Calculated properties

According to r²SCAN, SnZr₃O₈ (#1) has a net magnetic moment μ of 0.0 μ_B/atom.